crystal & symmetry & system & functional & result \\
\hline
V$_5$Cr & Cmmm & (100) slab, thickness t = 6.2 Å & r2SCAN+rVV10 & γ$_{surf}$ 3.16 J/m2 \\
Ga2Al2P3Sb & Amm2 & Sn substituting for Sb, 1 in 4 & r2SCAN & lattice parameter a 3.920 Å; unit cell dimension b 8.026 Å; length of lattice vector c 11.38 Å; mean dopant–neighbour distance over the 4 closest atoms 2.562 Å; atomic volume change ΔΩ/Ω$_0$ -0.095 % \\